layered hexagonal Al$_{0.83}$Sc$_{0.17}$N doped with 2.08 cat% In, held flat, fully relaxed, single Al$_{39}$Sc$_{8}$InN$_{48}$ SQS / r²SCAN+rVV10 / CN_eff(N) 4.6 / mean bond length of nitrogen atoms 1.983 Å
Er-doped wurtzite GaN with Er on 25% of cation sites, stress-free, Ga$_{36}$Er$_{12}$N$_{48}$ SQS supercell, one configuration, monodomain / DFT-LDA (remark: not checked against measurements) / C$_{11}$ 271 GPa / C$_{12}$ 137 GPa / C$_{13}$ 122 GPa / C$_{33}$ 253 GPa / C$_{44}$ 71 GPa
vacuum-separated HfO$_{2}$ (010) slab containing 8 cation planes and constructed from the non-centrosymmetric orthorhombic structure (space group Pca2_1), polar axis [001], F-substituted surfaces, 2 O per 26 Å² on each face exchanged for 2 F apiece / r²SCAN+rVV10 (remark: not checked against measurements) / polar displacement at the film center normalized to the bulk value (along the bulk polar direction) 83 % / in-plane cation–anion polar displacement magnitude δ$_{∥}$ at the film center 0.239 Å / absolute value of the out-of-plane polar displacement u$_{OOP}$ (cations relative to anions, slab centre) 0.000 Å
fluorite-type cobalt disilicide, titanium substituting for cobalt / DFT (PBEsol) (remark: not checked against measurements) / Ω$_{rel}$ 10.2 Å3 / lower bound over defect orientations of the formation energy change per unit tensile biaxial strain in the (001) plane -359 meV/% / largest (most positive or least negative) strain derivative of the formation energy among defect orientations, (001) biaxial tension 35 meV/% / dE_f/dε for uniaxial stress ∥ [100] (ε > 0 in tension, min. over orientations) -112 meV/% / maximum ∂E$_{form}$/∂ε over orientations, uniaxial tension along [100] with lateral relaxation 134 meV/%
interstitially incorporated W in amorphous Ti$_{37}$Al$_{27}$C$_{36}$, inserted into the largest voids, then relaxed, average over sites / r2SCAN meta-GGA (remark: a learned potential made the glass) / magnetic moment on W at the transition state for the lowest-energy-barrier hop 0.0 μ_B / nearest-neighbor distance of W at the saddle point of the lowest-barrier hop 2.22 Å
O dangling bond (backed by one Si) near the interface of SiO2 on the polar faces of 4H-SiC, d = 3.3 Å into a-SiO$_{2}$ from interface 1, 4H-SiC(0001) Si face / a-SiO$_{2}$ / r2SCAN meta-GGA (remark: one site in one model; shallow levels aren't counted) / stable charge state at the VBM of 4H-SiC 0.00 e / equilibrium charge state at E$_{F}$ = E$_{C}$ in 4H-SiC -1 e
Ge dangling bond (backed by two Ge and one O) with B in place of the Ge near the interface of Al2O3 on Ge(001), depth 0.8 Å in the Ge, upper (001) face against Al$_{2}$O$_{3}$, interface 1 / r2SCAN meta-GGA (remark: one site in one model; shallow levels aren't counted; the defect moves or rebonds away from this site) / ground-state charge state in the p-type limit (E$_{F}$ at the Ge VBM) 0.00 e / stable charge state with the Fermi level at the conduction band minimum of Ge -1 e
SiF3CH3 adsorbed on W(110) / RPBE//rev-vdW-DF2 (remark: the same calculation in rev-vdW-DF2 missed its lab check) / adsorption energy E$_{ads}$ (negative = bound) 0.21 eV / formation energy w.r.t. CH$_{4}$(g) + SiH$_{4}$(g) + HF(g) + H$_{2}$(g) -3.16 eV
CuCl$_{2}$ (001) surface, reaction Cu(CH3CN)* + 2 Cl* → Cu vacancy + CuCl2(CH3CN)(g) at a top Cu atom (originally bonded to 4 Cl), A = 1.67 nm² per surface cell / r²SCAN+rVV10 (remark: not checked against measurements; a lower magnetic state may exist; a state may be metastable; another spin state is close in energy; includes a change of distant moments) / energy cost of releasing the etch product from the surface into the gas phase 2.37 eV
clean Ru(0001) surface, reaction HfCp(NMe2)3 → Hf(C5H5)(NMe2)2* + NMe2* (HfCp(NMe2)3 = (cyclopentadienyl)tris(dimethylamido)hafnium) at a full inhibitor layer of isopropanol (bound by iPrOH → C3H7O* + ½ H2; 3.8 per nm²), A = 1.57 nm², P = 10 Pa / transition-state theory on r²SCAN+rVV10 (remark: not checked against measurements; from a constrained structure, not a true saddle; the final products' energy is unknown; the inhibitors move aside, over an unknown barrier; with estimated vibrations) / log10 of net reaction events per site per second at 150 °C, disregarding competing reactions -27.6 / log10 of net reaction events per site per second at 250 °C, disregarding competing reactions -23.6 / log10 of net reaction events per site per second at 350 °C, disregarding competing reactions -20.9
Si(100)-(2×1), with one H on each dimer atom, F atom (bonded to Si of the surface; one of 2 alike) of reacted XeF2 (split into Xe (with no bond to the surface) and 2 × F (on Si)), coverage 0.85 per nm² / PBEsol ΔSCF on r²SCAN+rVV10 geometries (remark: its lab check passed, but had no case like this; other products may be lower) / F 1s XPS binding energy referred to the vacuum level of the surface before adsorption and calibrated to a single measured peak 690.20 eV
low-density amorphous InGaZnO$_{4}$ (5.24 g/cm³), O atom (bonded to 3 In at 2.03 to 2.09 Å), defect-free quenched configuration #6 / r²SCAN with semicore states (remark: such values missed their lab check; a learned potential made the glass) / ¹⁷O quadrupole coupling C_Q (eQV_zz/h) 5.69 MHz
hydroxylated α-Al$_{2}$O$_{3}$(0001) with 15.3 bridging OH/nm², reaction (O)2AlMe* + H2O → (O)2Al(OH)* + CH4 (co-reactant's ligand exchange; following O-H* + AlMe3 → O-AlMe2* + CH4 and then O-H* + O-AlMe2* → (O)2AlMe* + CH4; the grafted Al is bonded to one Al, two O and one OH of the surface), lateral cell area of 1.37 nm² / HSE06-D3(BJ)//r²SCAN+rVV10 (remark: r2SCAN+rVV10 missed its lab check on barriers; a higher saddle may lie on the way) / surface reaction barrier from the adsorbed reactant, E$_{act}$ 1.20 eV / TS energy vs. separated reactants 0.55 eV / reverse barrier from the adsorbed products 1.60 eV
sublimation of Ni$_{2}$(C$_{5}$H$_{5}$)$_{2}$(CO)$_{2}$, disordered molecular crystal modeled as ordered, space group P$\bar{1}$, 4 formula units in the primitive cell / rev-vdW-DF2 (remark: this method missed its lab check on differences between like compounds; this functional's sublimation energies depend on the pseudopotentials) / ΔE$_{sub}$ (static, no vibrations) 107.7 kJ mol⁻¹ / enthalpy of sublimation at 298 K, estimated as the static sublimation energy minus 2RT 102.8 kJ mol⁻¹ / E$_{coh}$ (relative to isolated molecules at the in-crystal geometry) 108.9 kJ mol⁻¹ / ΔE$_{relax}$ (isolated molecule, crystal geometry → optimized geometry) -1.2 kJ mol⁻¹
gallium arsenide (GaAs), pair made of a gallium vacancy and nitrogen substituting for arsenic, charge -2, spin 1/2, about C1 symmetry, nucleus: As with 3 Ga at 2.44 to 2.47 Å, with the most spin / HSE06 hybrid DFT / ⁷⁵As nuclear quadrupole coupling constant 61.4 MHz / asymmetry parameter η 0.21 / Voronoi atomic spin population ρ 0.324 electrons / s-orbital spin population in the atom's PAW sphere 0.022 electrons / N$_{p}$↑ − N$_{p}$↓ in the atom's PAW sphere 0.162 electrons
Si$_{2}$N$_{2}$O/Si(001), Si dangling bond (backed by three Si, a centre of the Pb family) near the interface, 0.8 Å into the Si from interface 1, total charge +1, reaction: among the atoms of Si-H + H in a bond of the channel, a step that breaks Si-H and forms Si-Si and H-H / r2SCAN meta-GGA (remark: one path at one site in one model; a more direct path may be much lower; the same calculation in HSE06 missed its lab check) / TS energy vs. isolated DB⁰ + H$_{2}$(g) + h⁺ at the Si VBM 0.96 eV